Calculated properties

Formula & Space group & Theory & Remark & Formation enthalpy [eV per atom] \\
\hline
PbZnSSe & Cm & PBEsol & - & -0.50 \\
Ba3CaPb2O8 & P-3m1 & MS2 & doubtful: it includes the strain energy of another functional's geometry & -1.96 \\